First-principles data

| Compound | Space group | System | Functional | Remark | Result |
|---|---|---|---|---|---|
| CsRbAlGaS4 | C2 | - | HSE06+BSE | - | electron–hole binding energy of the lowest direct excitonic state 0.618 eV; RI at 589 nm (incl. excitons) 2.097 |
| HfRh2Pt | P4/mmm | on the lattice of HfRh2Ni | DFT (r2SCAN) | without LO-TO splitting | top zone-centre optical mode 244 1/cm |